When the hexagonal CdSe(10-10)/BaTe(100) interface is calculated with r2SCAN+rVV10, the separation work is 0.439 J/m², the shortest interatomic distance across the interface is 2.85 Å and the interface dipole potential is 1.12 eV.
We ran r2SCAN+rVV10 on the Ru(0001)/Ca<sub>4</sub>Bi<sub>2</sub>O(001) interface (remark: this method failed a lab check: work of separation) and found that its separation work is 1.79 J/m².
When the LuPO<sub>4</sub>(100)/MgF<sub>2</sub>(110) interface is calculated with r2SCAN+rVV10, the separation work is 0.656 J/m², the shortest interatomic distance across the interface is 2.18 Å and the interface dipole potential is -0.975 eV.
When Zn(0001) on HfO2(210) (polar orthorhombic hafnia structure) is calculated with r2SCAN+rVV10 (remark: this method failed a lab check: a work of adhesion's change between two substrates), the ideal work of separation (W<sub>sep</sub>) is 0.780 J/m², the work of adhesion (capped at twice the metal surface energy) is 0.781 J/m² and the Young–Dupré contact angle is 69.3 degrees.
When the cubic TaN(100)/tetragonal HfO<sub>2</sub>(001) interface is calculated with r2SCAN+rVV10 (remark: this method failed a lab check: work of separation), the separation work is 2.30 J/m².
We ran r2SCAN+rVV10 on the Ga<sub>3</sub>PO<sub>7</sub>(11-20)/MgSb<sub>2</sub>O<sub>6</sub>(001) interface and found that its separation work is 2.24 J/m², its shortest interatomic distance across the interface is 1.84 Å and its interface dipole potential is -0.232 eV.
We ran r2SCAN+rVV10 on the Cu<sub>2</sub>SiSe<sub>3</sub>(010)/CuGaSe<sub>2</sub>(110) interface and found that its separation work is 1.13 J/m², its shortest interatomic distance across the interface is 2.36 Å and its interface dipole potential is 0.320 eV.
We ran r2SCAN+rVV10 on the In(110)/CoPt(101) interface, coincidence cell 4 and found that its separation work is 2.36 J/m², its shortest interatomic distance across the interface is 2.64 Å and its work function difference (film minus the substrate) is -1.15 eV.
When the TiC(100)/BiSe<sub>2</sub>(10-1) interface is calculated with r2SCAN+rVV10 (remark: this method failed a lab check: work of separation), the separation work is 1.03 J/m².
We ran r2SCAN+rVV10 on Im-3m Cr(100) on Fm-3m ZrN(100) and found that its separation work is 1.82 J/m², its shortest interatomic distance across the interface is 2.21 Å and its work function difference (film minus the substrate) is 1.66 eV.
When the LiZn(110)/TiO<sub>2</sub>(101) (I4<sub>1</sub>/amd) interface is calculated with r2SCAN+rVV10 (remark: this method failed a lab check: work of separation), the separation work is 1.41 J/m².
We ran r2SCAN+rVV10 on the AgAlO<sub>2</sub>(10-10)/tetragonal BaTiO<sub>3</sub>(110) interface and found that its separation work is 0.769 J/m², its shortest interatomic distance across the interface is 1.98 Å and its interface dipole potential is 1.21 eV.
We ran r2SCAN+rVV10 on the CuAl<sub>2</sub>(211)/Cu(110) interface, coincidence cell 4 and found that its separation work is 3.07 J/m², its shortest interatomic distance across the interface is 2.30 Å and its work function difference (film minus the substrate) is -0.295 eV.
We ran r2SCAN+rVV10 on Pm-3m ThTe(100) on Ia-3d Y3Al5O12(100), fit 2 (remark: this method failed a lab check: work of separation) and found that its separation work is 2.19 J/m².
When I4/mmm SrO2(001) on F-43m ZnS(100) is calculated with r2SCAN+rVV10, the separation work is 0.470 J/m², the shortest interatomic distance across the interface is 2.18 Å and the interface dipole potential is -1.04 eV.
When the AlF<sub>3</sub>(10−10)/Sn(100) interface is calculated with r2SCAN+rVV10 (remark: this method failed a lab check: a work of adhesion's change between two substrates), the ideal work of separation (W<sub>sep</sub>) is 0.150 J/m², the work of adhesion (capped at twice the metal surface energy) is 0.148 J/m² and the Young–Dupré contact angle is 139 degrees.
We ran r2SCAN+rVV10 on Pnma Sb2S3(101) on P63/mmc YSF(10-10) and found that its separation work is 0.504 J/m², its shortest interatomic distance across the interface is 2.69 Å and its interface dipole potential is 0.164 eV.
We ran r2SCAN+rVV10 on the SnO(001)/AlGa<sub>3</sub>N<sub>4</sub>(010) [wurtzite (11-20)] interface and found that its separation work is 0.850 J/m², its shortest interatomic distance across the interface is 2.73 Å and its interface dipole potential is -1.08 eV.
We ran r2SCAN+rVV10 on Fm-3m Mg2Ge(111) on P63/mmc MoTe2(0001) and found that its separation work is 0.405 J/m², its shortest interatomic distance across the interface is 3.07 Å and its interface dipole potential is -0.647 eV.
When the RbMnF<sub>3</sub>(111)/MoSe<sub>2</sub>(0001) interface is calculated with r2SCAN+rVV10, the separation work is 0.272 J/m², the shortest interatomic distance across the interface is 2.90 Å and the interface dipole potential is 0.268 eV.
When the TlBr(110)/ZnSe(110) interface is calculated with r2SCAN+rVV10, the separation work is 0.502 J/m², the shortest interatomic distance across the interface is 2.62 Å and the interface dipole potential is -1.17 eV.
When the c-BN(110)/GeS(100) interface is calculated with r2SCAN+rVV10, the separation work is 0.379 J/m², the shortest interatomic distance across the interface is 3.30 Å and the interface dipole potential is 0.0969 eV.
We ran r2SCAN+rVV10 on the Li(110)/NiSi(011) interface, coincidence cell 4 and found that its separation work is 2.59 J/m², its shortest interatomic distance across the interface is 2.48 Å and its work function difference (film minus the substrate) is -1.45 eV.
We ran r2SCAN+rVV10 on the RbTmO<sub>2</sub>(10-14)/LuTaO<sub>4</sub>(010) interface and found that its separation work is 0.907 J/m², its shortest interatomic distance across the interface is 2.12 Å and its interface dipole potential is -2.35 eV.